Calculated properties

Calculations on the reaction Co* + 2 Cl* + 2 PEt3(g) → Co vacancy + CoCl2(PEt3)2(g) at a top Co atom (originally bonded to 5 Cl) on CoCl2 (10-14) surface (cell area 1.49 nm²) with rev-vdW-DF2//r²SCAN+rVV10 (remark: not checked against measurements; another spin state is close in energy; its electronic state is in doubt) yield an overall ΔE per removed atom of -0.91 eV.

With HSE06-D3(BJ)//r²SCAN+rVV10, we obtain for the etch reaction CuCl2(s) + 2 Hdmae(g) → Cu(dmae)2(g) + 2 HCl(g) (dmae = 2-dimethylaminoethoxide) of CuCl2 bulk phase (space group C2/m) (remark: only r2SCAN+rVV10 has a lab check's verdict) an overall ΔE per removed atom of 2.21 eV.

Calculations on the reaction Hf* + 4 F* + iPrOH(g) → Hf vacancy + HfF3(OiPr)(g) + HF(g) at a top Hf atom (originally bonded to 6 F) on HfF4 (100) surface (cell area 1.52 nm²) with r²SCAN+rVV10 (remark: this method missed its lab check on which materials etch) yield an overall ΔE per removed atom of 3.99 eV.

Calculations on the reaction Al* + 3 F* + HNMe2(g) → Al vacancy + AlF2(NMe2)(g) + HF(g) at a top Al atom (originally bonded to 5 F) on α-AlF3(01-12) at its fivefold-coordinated site (cell area 1.92 nm²) with HSE06-D3(BJ)//r²SCAN+rVV10 (remark: r2SCAN+rVV10 missed its lab check on which materials etch) yield an overall ΔE per removed atom of 6.06 eV.

With HSE06-D3(BJ)//r²SCAN+rVV10, we obtain for the reaction Mg* + 2 Cl* + 2 H(Me2amd)(g) → Mg vacancy + Mg(Me2amd)2(g) + 2 HCl(g) (Me2amd = N,N'-dimethylacetamidinate) at a top Mg atom (originally bonded to 5 Cl) on MgCl2 (10-14) surface (cell area 1.56 nm²) (remark: r2SCAN+rVV10 missed its lab check on which materials etch) an overall ΔE per removed atom of 4.08 eV.

Calculations on the reaction Hf* + 4 F* + 3 HNMe2(g) → Hf vacancy + HfF(NMe2)3(g) + 3 HF(g) at a top Hf atom (originally bonded to 5 F and 1 O) on non-crystalline HfO2 with 6.7 F atoms per square nanometre (cell area 1.19 nm²) with rev-vdW-DF2//r²SCAN+rVV10 (remark: r2SCAN+rVV10 missed its lab check on which materials etch; one patch of a glass that a learned potential made; the surface is metastable, as it has a lower form) yield an overall ΔE per removed atom of 6.71 eV.

With HSE06-D3(BJ)//r²SCAN+rVV10, we obtain for the reaction Zr* + 4 F* + Hacac(g) → Zr vacancy + ZrF3(acac)(g) + HF(g) at a top Zr atom (originally bonded to already come out onto the surface, 6.4 Å from its site, and has 6 F) on surface-fluorinated monoclinic ZrO2(-111) (F coverage: 18.0 atoms/nm²) (restructured surface, 1.33 nm² supercell) (remark: r2SCAN+rVV10 missed its lab check on which materials etch; the surface has many rebuilt forms, and lower ones may exist; the surface is metastable, as it has a lower form) an overall ΔE per removed atom of 2.23 eV.

Calculations on the reaction Zr* + 4 F* + 3 HCl(g) → Zr vacancy + ZrFCl3(g) + 3 HF(g) at a top Zr atom (originally bonded to already come out onto the surface, 6.4 Å from its site, and has 6 F) on surface-fluorinated monoclinic ZrO2(-111) (F coverage: 18.0 atoms/nm²) (restructured surface, 1.33 nm² supercell) with ωB97M-V//r²SCAN+rVV10 (remark: r2SCAN+rVV10 missed its lab check on which materials etch; the surface has many rebuilt forms, and lower ones may exist; the surface is metastable, as it has a lower form) yield an overall ΔE per removed atom of 3.19 eV.

With r²SCAN+rVV10, we obtain for the reaction In* + 3 F* + 3 SiH4(g) → In vacancy + InH3(g) + 3 SiH3F(g) at a top In atom (originally bonded to 6 F) on InF3 (01-12) surface (cell area 1.17 nm²) (remark: this method missed its lab check on which materials etch) an overall ΔE per removed atom of 2.93 eV.

With rev-vdW-DF2//r²SCAN+rVV10, we obtain for the reaction Ga* + 3 CF3COOH(g) → Ga vacancy holding 3 H + Ga(CF3COO)3(g) at a top Ga atom (originally bonded to 3 O) on clean (010) facet of β-Ga2O3 (cell area 1.37 nm²) (remark: r2SCAN+rVV10 missed its lab check on which materials etch; the surface is metastable, as it has a lower form) an overall ΔE per removed atom of -2.98 eV.

With r²SCAN+rVV10, we obtain for the reaction Zn* + 2 F* + 2 CO(g) → Zn vacancy + ZnF2(CO)2(g) at a top Zn atom (originally bonded to 5 F) on ZnF2(110) (1.65 nm² cell) (remark: not checked against measurements) an overall ΔE per removed atom of 3.44 eV.

With RPBE//r²SCAN+rVV10, we obtain for the reaction Zr* + 4 F* + 4 Al(CH3)3(g) → Zr(CH3)4(g) + 4 AlF(CH3)2(g) at the added Zr atom (originally bonded to 6 F) on β-ZrF4(100) plus one ZrF4 formula unit (cell area 1.54 nm²) (remark: r2SCAN+rVV10 missed its lab check on which materials etch) an overall ΔE per removed atom of 1.33 eV.

With RPBE//r²SCAN+rVV10, we obtain for the etch reaction CaO(s) + 2 Hacac(g) → Ca(acac)2(g) + H2O(g) of CaO bulk phase (space group Fm-3m) (remark: only r2SCAN+rVV10 has a lab check's verdict) an overall ΔE per removed atom of -0.44 eV.

Calculations on the reaction Al* + 3 F* + 2 HCOOH(g) → Al vacancy + AlF(HCOO)2(g) + 2 HF(g) at a top Al atom (originally bonded to 2 O and 2 F) on non-crystalline Al2O3 with 7.2 F atoms per square nanometre (cell area 1.11 nm²) with ωB97M-V//r²SCAN+rVV10 (remark: r2SCAN+rVV10 missed its lab check on which materials etch; one patch of a glass that a learned potential made; the surface is metastable, as it has a lower form) yield an overall ΔE per removed atom of 2.94 eV.

With r²SCAN+rVV10, we obtain for the etch reaction MnCl2(s) + CH4(g) → MnCl(CH3)(g) + HCl(g) of MnCl2 bulk phase (space group R-3m) an overall ΔE per removed atom of 4.39 eV.

Calculations on the reaction La* + 3 Cl* + 3 Hhfac(g) → La vacancy + La(hfac)3(g) + 3 HCl(g) at a top La atom (originally bonded to 8 Cl) on LaCl3 (10-10) surface (cell area 1.96 nm²) with RPBE//r²SCAN+rVV10 (remark: r2SCAN+rVV10 missed its lab check on which materials etch) yield an overall ΔE per removed atom of 1.38 eV.

With rev-vdW-DF2//r²SCAN+rVV10, we obtain for the etch reaction NiCl2(s) + 2 H(Me2amd)(g) → Ni(Me2amd)2(g) + 2 HCl(g) (Me2amd = N,N'-dimethylacetamidinate) of bulk NiCl2 (space group R-3m) (remark: only r2SCAN+rVV10 has a lab check's verdict) an overall ΔE per removed atom of 1.95 eV.

With HSE06-D3(BJ)//r²SCAN+rVV10, we obtain for the reaction Zn* + 2 F* + 2 THF(g) → Zn vacancy + ZnF2(THF)2(g) at a top Zn atom (originally bonded to 4 F and 1 O) on surface-fluorinated wurtzite ZnO(10-10), θ(F) = 11.9 nm⁻² (cell area 1.34 nm²) (remark: not checked against measurements; the surface is metastable, as it has a lower form) an overall ΔE per removed atom of 1.09 eV.

Calculations on the reaction Cu* + HBr(g) + PMe3(g) → CuBr(PMe3)(g) + 0.5 H2(g) at the added Cu atom (originally bonded to 3 Cu) on Cu(111) with an adatom (1.37 nm² cell) with r²SCAN+rVV10 (remark: not checked against measurements) yield an overall ΔE per removed atom of -1.34 eV.

With rev-vdW-DF2//r²SCAN+rVV10, we obtain for the reaction Ru* + 2 HCOOH(g) → Ru(HCOO)2(g) + H2(g) at the added Ru atom (originally bonded to 3 Ru) on Ru(0001) carrying one adatom (cell area 1.57 nm²) (remark: not checked against measurements; its electronic state is in doubt) an overall ΔE per removed atom of 2.04 eV.

Calculations on the reaction In* + 3 F* + 2 CH4(g) → In vacancy + InF(CH3)2(g) + 2 HF(g) at a top In atom (originally bonded to 3 O and 3 F) on fluorinated bixbyite In2O3(111), with 3.4 F per nm² (1.78 nm² cell) with rev-vdW-DF2//r²SCAN+rVV10 (remark: r2SCAN+rVV10 missed its lab check on which materials etch) yield an overall ΔE per removed atom of 6.75 eV.

Calculations on the reaction Zr* + 4 F* + PMe3(g) → Zr vacancy + ZrF4(PMe3)(g) at a top Zr atom (originally bonded to 6 F) on ZrF4(-111) in the β phase (cell area 1.80 nm²) with ωB97M-V//r²SCAN+rVV10 (remark: not checked against measurements) yield an overall ΔE per removed atom of 1.88 eV.

With HSE06-D3(BJ)//r²SCAN+rVV10, we obtain for the etch reaction YF3(s) + H(Me2amd)(g) → YF2(Me2amd)(g) + HF(g) (Me2amd = N,N'-dimethylacetamidinate) of bulk YF3 (space group Pnma) (remark: only r2SCAN+rVV10 has a lab check's verdict) an overall ΔE per removed atom of 4.42 eV.

With HSE06-D3(BJ)//r²SCAN+rVV10, we obtain for the etch reaction ZnCl2(s) + en(g) → ZnCl2(en)(g) (en = ethylenediamine) of ZnCl2 bulk phase (space group Pna21) (remark: only r2SCAN+rVV10 has a lab check's verdict) an overall ΔE per removed atom of -0.08 eV.